r2SCAN+rVV10 gives ordered Hg0.5Cd0.5AsP (Pc, no. 7) a formation energy per atom of -0.04 eV per atom. linear response in r2SCAN gives GaMo2B (P63/mmc, no. 194) (spin-orbit: if heavy) a r2SCAN electron-phonon coupling constant λ including any spin-orbit correction of 0.32.